Simulation summary

CoNi8Cu2 (space group C2/m); r2SCAN meta-GGA; N_3d(EF) of Co in states/(eV·Co atom) 1.03; N_3d(EF) of Ni in states/(eV·Ni atom) 0.90; N_3d(EF) of Cu in states/(eV·Cu atom) 0.22
SrMgPd2Zn2 (space group P-3m1); r2SCAN meta-GGA; N_4d(EF) of Sr in states/(eV·Sr atom) 0.58; N_4d(EF) of Pd in states/(eV·Pd atom) 0.13; N_3d(EF) of Zn in states/(eV·Zn atom) 0.006
Sc5Au4Sn (space group P4/mmm); r2SCAN meta-GGA; N_3d(EF) of Sc in states/(eV·Sc atom) 0.95; N_5d(EF) of Au in states/(eV·Au atom) 0.095; N_5s(EF) of Sn in states/(eV·Sn atom) 0.062; N_5p(EF) of Sn in states/(eV·Sn atom) 0.23
CaPdSn6 (space group Amm2); r2SCAN meta-GGA; N_3d(EF) of Ca in states/(eV·Ca atom) 0.31; N_4d(EF) of Pd in states/(eV·Pd atom) 0.18; N_5s(EF) of Sn in states/(eV·Sn atom) 0.067; N_5p(EF) of Sn in states/(eV·Sn atom) 0.38
YScNb2Ge2 (space group P4mm); r2SCAN meta-GGA; N_4d(EF) of Y in states/(eV·Y atom) 0.45; N_3d(EF) of Sc in states/(eV·Sc atom) 0.50; N_4d(EF) of Nb in states/(eV·Nb atom) 0.46; N_4s(EF) of Ge in states/(eV·Ge atom) 0.006; N_4p(EF) of Ge in states/(eV·Ge atom) 0.074
LaMgCu (space group C2/m); r2SCAN meta-GGA; N_5d(EF) of La in states/(eV·La atom) 1.42; N_4f(EF) of La in states/(eV·La atom) 0.11; N_3d(EF) of Cu in states/(eV·Cu atom) 0.077
Zr8Zn (space group I4/mmm); r2SCAN meta-GGA; N_4d(EF) of Zr in states/(eV·Zr atom) 1.01; N_3d(EF) of Zn in states/(eV·Zn atom) 0.010
Sc6Cu7Zn16 (space group Fm-3m); r2SCAN meta-GGA; N_3d(EF) of Sc in states/(eV·Sc atom) 0.91; N_3d(EF) of Cu in states/(eV·Cu atom) 0.064; N_3d(EF) of Zn in states/(eV·Zn atom) 0.008